Computed values

compound & case & theory & remark & result \\
\hline
gas-phase reaction SiH2Br2 → SiBr2 + H2 & - & ωB97M-V//PBE0-D3(BJ) in PySCF & not checked against measurements & ΔH_298K of reaction 139.1 kJ/mol \\
gas-phase reaction MoCl4 + H2 → MoHCl3 + HCl & - & PBE0-D3(BJ) & not checked against measurements & ΔH_298K for the reaction 95.9 kJ/mol; reaction entropy at 298 K and 1 bar 38 J/(mol K) \\
the gas-phase reaction Al(NEtMe)3 + H2S → Al(NEtMe)2(SH) + HNEtMe & - & CCSD(T)//PBE0-D3(BJ) & not checked against measurements & ΔH_298K for the reaction -30.3 kJ/mol \\
gas-phase reaction CO → C + O & - & RPBE//PBE0-D3(BJ) & not checked against measurements & ΔH_298K of reaction 1069.7 kJ/mol \\
gas-phase reaction Co(CO)3(NO) → Co(CO)2(NO) + CO & - & r²SCAN-D4//PBE0-D3(BJ) & the same calculation in ωB97M-V missed its lab check; the program warned about an electronic state & ΔH_298K of reaction 189.6 kJ/mol \\
gas-phase reaction RhCl3 + NH3 → RhCl2(NH2) + HCl & - & ωB97M-V//PBE0-D3(BJ) & not checked against measurements; a ground state's spin is unsure & ΔH_298K for the reaction 8.9 kJ/mol; reaction free energy at 298 K and 1 bar 11 kJ/mol; reaction free energy at 500 K and 1 bar 11 kJ/mol; reaction free energy at 700 K and 1 bar 11 kJ/mol \\
gas-phase reaction Sb(OiPr)3 + NH3 → Sb(NH2)(OiPr)2 + iPrOH & - & CCSD(T)//PBE0-D3(BJ) & not checked against measurements & ΔH_298K for the reaction 37.4 kJ/mol \\
gas-phase reaction PH2(tBu) + H2O → PH(tBu)(OH) + H2 & - & r²SCAN-D4//PBE0-D3(BJ) & not checked against measurements & ΔH_298K for the reaction 4.7 kJ/mol \\
the gas-phase ligand exchange Rh(CH2CHCH2)(CO)2 + SiH3N(CH3)2 → Rh(N(CH3)2)(CO)2 + SiH3CH2CHCH2 & - & ωB97M-V//ωB97X-D3(BJ) & not checked against measurements & 298 K reaction enthalpy 152.3 kJ/mol; ΔG$_{rxn}$ (100 °C, 1 bar) 145.4 kJ/mol; ΔG$_{rxn}$ (200 °C, 1 bar) 144.0 kJ/mol; ΔG$_{rxn}$ (300 °C, 1 bar) 142.7 kJ/mol; ΔG$_{rxn}$ (400 °C, 1 bar) 141.4 kJ/mol \\
gas-phase silylation Pt(MeCp)(CH3)3 + SiH2Cl2 → Pt(SiHCl2)(MeCp)(CH3)2 + CH4 & - & PW6B95-D3(BJ)//ωB97X-D3(BJ) & not checked against measurements & 298 K reaction enthalpy -158.2 kJ/mol \\
gas-phase reaction Ru(EtCp)2 → Ru(EtCp) + EtCp & - & r²SCAN-D4//PBE0-D3(BJ) & not checked against measurements & ΔH_298K of reaction 567.1 kJ/mol \\
gas-phase reaction MoO2I2 → MoOI2 + O & - & r²SCAN+rVV10//PBE0-D3(BJ) & not checked against measurements & ΔH_298K of reaction 623.7 kJ/mol \\
the gas-phase reaction Si(NMe2)4 + HF → SiF(NMe2)3 + HNMe2 & - & CCSD(T)//PBE0-D3(BJ) & not checked against measurements & ΔH_298K for the reaction -89.3 kJ/mol \\
gas-phase reaction Al(C2H5)F2 → AlHF2 + C2H4 & - & r²SCAN-D4//PBE0-D3(BJ) & the same calculation in ωB97M-V missed its lab check & ΔH_298K of reaction 133.7 kJ/mol \\
the gas-phase reaction Ir(hfac)(CO)2 + H2 → IrH(CO)2 + Hhfac & hfac: hexafluoroacetylacetonato & ωB97M(2)//PBE0-D3(BJ) & not checked against measurements & ΔH_298K for the reaction 205.1 kJ/mol \\
gas-phase reaction MoO(OiPr)4 → Mo(O)H(OiPr)3 + Me2CO & - & PBE0-D3(BJ) & not checked against measurements & ΔH_298K for the reaction 129.9 kJ/mol; reaction entropy at 298 K and 1 bar 211 J/(mol K) \\
gas-phase reaction SiCl3(O2CH) → SiHCl3 + CO2 & - & r²SCAN-D4//PBE0-D3(BJ) & not checked against measurements & ΔH_298K for the reaction 55.0 kJ/mol \\
gas-phase reaction cyclo[C(CH3)CH2CH2CH2CH2CH] → cyclo[C(CH3)CH2CH2CH2CHCH] + H & - & CCSD(T)//PBE0-D3(BJ) & not checked against measurements & ΔH_298K of reaction 350.1 kJ/mol \\
gas-phase ligand exchange CoCp2 + AlCl3 → CoCpCl + AlCpCl2 & - & ωB97M-V//ωB97X-D3(BJ) & not checked against measurements & 298 K reaction enthalpy 44.8 kJ/mol; ΔG$_{rxn}$ (100 °C, 1 bar) 28.9 kJ/mol; ΔG$_{rxn}$ (200 °C, 1 bar) 25.1 kJ/mol; ΔG$_{rxn}$ (300 °C, 1 bar) 21.4 kJ/mol; ΔG$_{rxn}$ (400 °C, 1 bar) 17.7 kJ/mol \\
gas-phase reaction SbH2(nPr) → SbH3 + propene & - & CCSD(T)//PBE0-D3(BJ) & not checked against measurements & ΔH_298K for the reaction 91.0 kJ/mol \\
the gas-phase ligand exchange Rh(CH2CHCH2)(CO)2 + AlCl3 → RhCl(CO)2 + Al(CH2CHCH2)Cl2 & - & PBE0-D3(BJ)//ωB97X-D3(BJ) & not checked against measurements & 298 K reaction enthalpy 159.6 kJ/mol \\
gas-phase reaction CoCl$_2$ + HI → CoClI + HCl & - & r²SCAN-D4//ωB97X-D3(BJ) & the same calculation in ωB97M-V missed its lab check on transition metals' reaction enthalpies & 298 K reaction enthalpy -16.3 kJ/mol \\
gas-phase reaction InCl$_3$ + HI → InCl$_2$I + HCl & - & PBE0-D3(BJ)//ωB97X-D3(BJ) & - & 298 K reaction enthalpy -33.4 kJ/mol \\
gas-phase reaction Ga(vinyl)Cl2 → GaHCl2 + C2H2 & - & r²SCAN-D4//PBE0-D3(BJ) & not checked against measurements & ΔH_298K for the reaction 188.3 kJ/mol \\